Simulation summary

With HSEsol, we obtain for the (100) surface of rutile VO2 (P42/mnm) (11.3 Å film) a maximum atom-resolved spin moment of 1.065 Bohr magnetons.

With DFT-PBEsol, we obtain for a neutral Ti vacancy in SrTiO3 (Amm2) (30-atom cell, from the pure elements) a formation energy E_f of 15.44 eV.